| compound | method | remark | dissociation energy at 0 K [eV] |
|---|---|---|---|
| the gas-phase dissociation Zr(OMe)4(OMe2)⁺ → Zr(OMe)4 + Me2O⁺ | ωB97M-V//ωB97X-D3(BJ) | not checked against measurements | 2.11 |